DFT results

the gas-phase dissociative ionization e⁻ + InMe2(NMe2) → InMe2⁺ + NMe2 + 2 e⁻ was studied in B2GP-PLYP-D3(BJ)//ωB97X-D3(BJ) (remark: not checked against measurements), where its thermochemical threshold at 0 K equals 8.51 eV.
the H-loss channel forming CHBr2⁻ in DEA to gaseous CH2Br2 was studied in B2GP-PLYP-D3(BJ)//ωB97X-D3(BJ) (remark: not checked against measurements), where its thermochemical threshold at 0 K equals 2.43 eV.
the gas-phase ion-pair formation e⁻ + TiCl(NMe2) → Ti(NMe2)⁺ + Cl⁻ + e⁻ was studied in ωB97M-V//ωB97X-D3(BJ) (remark: not checked against measurements), where its thermochemical threshold at 0 K equals 7.37 eV.
Within r²SCAN-D4//ωB97X-D3(BJ), the gas-phase ion-pair formation e⁻ + InMe3(py) → InMe2(py)⁺ + CH3⁻ + e⁻ (py: pyridine) (remark: not checked against measurements) is found to have a thermochemical threshold at 0 K of 7.46 eV.
Within PBE0-D3(BJ)//ωB97X-D3(BJ), the gas-phase dissociative electron attachment e⁻ + GaClBr2 → GaClBr⁻ + Br (remark: not checked against measurements) is found to have a thermochemical threshold at 0 K of 0.47 eV.
the gas-phase ion-pair formation e⁻ + SiH2(vinyl) → SiH2⁻ + C2H3⁺ + e⁻ was studied in ωB97M-V//ωB97X-D3(BJ) (remark: not checked against measurements), where its thermochemical threshold at 0 K equals 10.57 eV.
the gas-phase dissociative ionization e⁻ + MeCH=NH → HCNH⁺ + CH3 + 2 e⁻ (parent molecule: ethanimine) was studied in B2GP-PLYP-D3(BJ)//ωB97X-D3(BJ) (remark: this method's mean absolute error is over its lab check's limit), where its thermochemical threshold at 0 K equals 10.74 eV.
the electron-induced dipolar dissociation of gaseous RhHF2 into H⁻ and RhF2⁺ was studied in B2GP-PLYP-D3(BJ)//ωB97X-D3(BJ) (remark: not checked against measurements), where its thermochemical threshold at 0 K equals 12.23 eV.
Within ωB97M-V//ωB97X-D3(BJ), the gas-phase dissociative ionization e⁻ + BCl(NEt2) → B(NEt2) + Cl⁺ + 2 e⁻ (remark: not checked against measurements) is found to have a thermochemical threshold at 0 K of 16.64 eV.
Within ωB97M-V//ωB97X-D3(BJ), the dissociative attachment process e + CH2=CHCN → H⁻ + CHCHCN in the gas phase (parent molecule: acrylonitrile) (remark: not checked against measurements) is found to have a thermochemical threshold at 0 K of 4.08 eV.
the gas-phase dissociative electron attachment e⁻ + Sn(vinyl) → Sn + C2H3⁻ was studied in ωB97M-V//ωB97X-D3(BJ) (remark: not checked against measurements; an atom's spin-orbit lowering may be too small), where its thermochemical threshold at 0 K equals 1.95 eV.
the process BH2(g) + e⁻ → BH(g) + H⁺(g) + 2e⁻ was studied in CCSD(T)//ωB97X-D3(BJ) (remark: not checked against measurements), where its thermochemical threshold at 0 K equals 17.00 eV.
Within B2GP-PLYP-D3(BJ)//ωB97X-D3(BJ), the gas-phase dissociative electron attachment e⁻ + ZnMe(hmds) → ZnMe⁻ + hmds (hmds: bis(trimethylsilyl)amido) (remark: not checked against measurements) is found to have a thermochemical threshold at 0 K of 3.41 eV.
the gas-phase dissociative electron attachment e⁻ + C5Me5 → C9H12⁻ (SMILES CC1=C(C)C(C)=C(C)[C]1) + CH3 (parent molecule: pentamethylcyclopentadienyl radical) was studied in CCSD(T)//ωB97X-D3(BJ) (remark: not checked against measurements), where its thermochemical threshold at 0 K equals 3.10 eV.
the gas-phase dissociative electron attachment e⁻ + ZnHPh → ZnH + Ph⁻ was studied in r²SCAN-D4//ωB97X-D3(BJ) (remark: not checked against measurements), where its thermochemical threshold at 0 K equals 2.41 eV.
Within B2GP-PLYP-D3(BJ)//ωB97X-D3(BJ), the gas-phase dissociative ionization e⁻ + SiH3(iPr-amd) → SiH3 + iPr-amd⁺ (rearranged) + 2 e⁻ (iPr-amd: N,N'-diisopropylacetamidinato) (remark: not checked against measurements) is found to have a thermochemical threshold at 0 K of 9.35 eV.
the process GeF3(NH2)(g) + e⁻ → GeF2(NH2)(g) + F⁺(g) + 2e⁻ was studied in B2GP-PLYP-D3(BJ)//ωB97X-D3(BJ) (remark: not checked against measurements), where its thermochemical threshold at 0 K equals 22.73 eV.
Within ωB97M-V//ωB97X-D3(BJ), the gas-phase dissociative electron attachment e⁻ + PtMe → Pt⁻ + CH3 (remark: not checked against measurements; unsure, as CCSD(T) disagrees) is found to have a thermochemical threshold at 0 K of 1.20 eV.
the process CH2FCN(g) + e⁻ → CHFCN(g) + H⁺(g) + 2e⁻ (parent molecule: fluoroacetonitrile) was studied in PBE0-D3(BJ)//ωB97X-D3(BJ), where its thermochemical threshold at 0 K equals 17.32 eV.
Within ωB97M-V//ωB97X-D3(BJ), the gas-phase dissociative ionization e⁻ + MoCpCl2 → MoCl2 + Cp⁺ + 2 e⁻ (remark: not checked against measurements) is found to have a thermochemical threshold at 0 K of 12.11 eV.
the Cl-loss channel forming Hf(OH)⁻ in DEA to gaseous HfCl(OH) was studied in r²SCAN-D4//ωB97X-D3(BJ) (remark: not checked against measurements; the spin-orbit correction may lower a closed shell slightly too much), where its thermochemical threshold at 0 K equals 5.08 eV.
the gas-phase dissociative ionization e⁻ + InEtCl2 → InCl2⁺ + C2H5 + 2 e⁻ was studied in B2GP-PLYP-D3(BJ)//ωB97X-D3(BJ) (remark: not checked against measurements), where its thermochemical threshold at 0 K equals 10.59 eV.
Within CCSD(T)//ωB97X-D3(BJ), the gas-phase dissociative ionization e⁻ + CClBr2I → CClBr2 + I⁺ + 2 e⁻ is found to have a thermochemical threshold at 0 K of 11.90 eV.
Within PBE0-D3(BJ)//ωB97X-D3(BJ), the gas-phase dissociative ionization e⁻ + Ta(NtBu)H → TaH + NtBu⁺ (rearranged) + 2 e⁻ (remark: not checked against measurements; a ground state's spin is unsure; lacks the spin-orbit correction) is found to have a thermochemical threshold at 0 K of 12.15 eV.